First-principles data

| Crystal | Theory | Transition-state Ta–N bond length for the bond being broken [Å] | Absolute value of the transition-state imaginary frequency, frozen slab [1/cm] | q$_{ads}$(TS), net Bader charge [e] | Zero-point energy correction to the forward activation energy [eV] |
|---|---|---|---|---|---|
| Ta(NH$_2$)I$_2$* → TaI$_2$* + NH$_2$* on the N-terminated ε-TaN(10$\bar{1}$1) surface | rev-vdW-DF2 | 3.42 | 141 | -0.11 | -0.04 |